Computed values

HSE06 on r2SCAN geometries predicts that an O atom (neighbours Ga at 1.88 Å (which has 4 O), In at 2.12 Å (5 O), In at 2.20 Å (6 O); 3.09 Å from the defect) at an O vacancy holding one H (charge -1; as H on metal; the missing O was bonded to 1 In and 2 Ga; nearest metals Ga at 1.6 Å, In at 2.3 Å, Ga at 2.6 Å, Zn at 3.5 Å and Ga at 3.5 Å) in low-density a-InGaZnO4 (ρ = 5.53 g/cm³) (remark: such values missed their lab check; a learned potential made the glass; metals trap two of the electrons, and in HSE06 such forms are almost never as stable as charge +1; includes a lasting rearrangement of the glass) has a ¹⁷O quadrupole coupling constant (C_Q) of 5.00 MHz and an asymmetry parameter of the nuclear quadrupole interaction of 0.81.